| Compound | Symmetry | System | Theory | Remark | Result | expt. |
|---|---|---|---|---|---|---|
| (110) beta-strontium disilicide surface | - | 4.7 Å film | DFT-PBEsol | - | workfunction 2.98 eV | - |
| 3R-MoS2 | R3m | sheet, 2 layers | PBE+D3(BJ) | doubtful | CBM depth below vacuum 4.11 eV | MoS2 (P63/mmc): electron affinity 4 eV |
| LuSc2TaO7 | C2221 | - | DFT-r2SCAN | doubtful | direction-averaged hole mass mh (harmonic mean) 1.764 m_0 | - |
| indium aluminum oxide InAlO₃ | P6₃/mmc, no. 194 | (101̄0) surface plane, 8.5 Å film | DFT (LDA) | - | calculated energy gap 1.28 eV | - |
| titanium aluminum oxide TiAlO₃ | R3c, no. 161 | (112̄0) surface plane, 4.9 Å film | DFT (LDA) | - | total magnetic moment per atom 0.20 μB per atom | - |
| HfZrGe₂O₈ | P422, no. 89 | - | HSE06@PBE | - | calculated width of the largest electronic gap close to EF 5.820 eV; calculated energy gap between occupied and unoccupied states 5.820 eV | - |
| aluminum gallium phosphide AlGaP₂ | Cm, no. 8 | - | WC | - | formation enthalpy -0.50 eV per atom | - |
| Ga4AlSb5 | R3m | (11-20) surface, 4.3 Å film | DFT-PBEsol | - | specific surface energy 0.47 J m⁻² | - |
| MgGe2O5 | Cmcm | - | PBE+D3(BJ) | - | conduction-band effective mass 0.29 m_0 | - |
| barium strontium copper oxide BaSrCuO₃ | C2/m, no. 12 | (100) surface plane, 19.5 Å film | MACE-MPA-0 (machine-learned potential) | - | specific surface energy 0.43 J m⁻² | - |
| IrPtPd2Si4 | Pm | Cd substituting for Pd (next to 2 Pd, 2 Pt and 6 Si), 25% Cd | DFT-PBEsol | - | average DOS within approximately ±0.4 eV of the Fermi level 0.260 states/eV per atom | - |
| ZrSeTe | P3m1 | - | DFT (LDA) | doubtful: it includes the strain energy of another functional's geometry | formation enthalpy -1.12 eV per atom | - |